We ran HSE06 on a C_Al-Y_Al pair in alpha-Al2O3 (R-3c, no. 167) (charge +2, spin 1/2, about C1 symmetry, nucleus: O with 2 Al at 1.76 to 1.81 Å and 1 Y at 2.02 Å, 2.39 Å from the atom with the most spin) and found that its p-orbital spin population in the atom's PAW sphere is 0.059 electrons.

We ran HSE06 on a C_O-S_O pair in monoclinic HfO2 (charge +1, spin 1/2, on the O site with 3 Hf at a mean 2.08 Å and the O site with 3 Hf at a mean 2.08 Å, about C1 symmetry, nucleus: O with 3 Hf at 2.04 to 2.16 Å, 3.93 Å from the atom with the most spin) and found that its p-orbital spin population in the atom's PAW sphere is 0.016 electrons.

When a Mg_Zr-N_O pair in baddeleyite (ZrO2) (charge 0, spin 1/2, on the O site with 3 Zr at a mean 2.09 Å, about C1 symmetry, nucleus: O with 3 Zr at 2.03 to 2.14 Å, 2.67 Å from the atom with the most spin) is calculated with HSE06, the p-orbital spin population in the atom's PAW sphere is 0.027 electrons.